Simulation summary

[GGA-PBEsol] MgAl2O4 spinel (space group Fd-3m), -1% uniaxial strain along [110]: static k value = 8.3 [experimental value: unstrained MgAl2O4 (spinel, Fd-3m): static permittivity 8.2 (ceramic, at 1 MHz)]
[GGA-PBEsol] CsTiO₆I (space group No. 149), -1% biaxial strain parallel to (0001): static k value = 10.1